Simulation summary

r²SCAN with spin–orbit coupling predicts that electrons in the conduction band of RbSr(CO$_3$)F (P$\bar{6}$m2, no. 187) has a 900 K Seebeck coefficient when doped to 1e+18 carriers per cubic centimeter of -565 μV/K, a 900 K Seebeck coefficient when doped to 1e+19 carriers per cubic centimeter of -368 μV/K and a 900 K Seebeck coefficient when doped to 1e+20 carriers per cubic centimeter of -181 μV/K.
HSE06 with spin–orbit coupling gives holes in Ag2BeSnSe4 (I-42m) a 900 K Seebeck coefficient when doped to 1e+18 carriers per cubic centimeter of 83 μV/K, a 900 K Seebeck coefficient when doped to 1e+19 carriers per cubic centimeter of 487 μV/K, a 900 K Seebeck coefficient when doped to 1e+20 carriers per cubic centimeter of 316 μV/K and a 900 K Seebeck coefficient when doped to 1e+21 carriers per cubic centimeter of 148 μV/K.
r²SCAN with spin–orbit coupling gives hole carriers in silver hexafluorogermanate (P2$_1$/c, no. 14) (remark: The holes are so heavy that they may hop rather than move in bands, which the calculation assumes) a 900 K Seebeck coefficient when doped to 1e+18 carriers per cubic centimeter of 933 μV/K, a 900 K Seebeck coefficient when doped to 1e+19 carriers per cubic centimeter of 735 μV/K, a 900 K Seebeck coefficient when doped to 1e+20 carriers per cubic centimeter of 536 μV/K and a 900 K Seebeck coefficient when doped to 1e+21 carriers per cubic centimeter of 338 μV/K.
r²SCAN with spin–orbit coupling predicts that electrons in the conduction band of SrCaAgBi (F$\bar{4}$3m, no. 216) (remark: The undoped crystal's own electrons and holes change the coefficient by 10 μV/K or more up to 10¹⁹ per cm³ at 300 K, up to 10²⁰ at 600 K and up to 10²⁰ at 900 K, and the second set's often at heavier doping and lower temperature too. Those values hang on the gap, and on giving electrons and holes the same relaxation time. r2SCAN usually makes a gap too narrow. HSE06 gives these bands a gap of 0.05 eV) has a 900 K Seebeck coefficient when doped to 1e+18 carriers per cubic centimeter of -30 μV/K, a 900 K Seebeck coefficient when doped to 1e+19 carriers per cubic centimeter of -38 μV/K, a 900 K Seebeck coefficient when doped to 1e+20 carriers per cubic centimeter of -102 μV/K and a 900 K Seebeck coefficient when doped to 1e+21 carriers per cubic centimeter of -138 μV/K.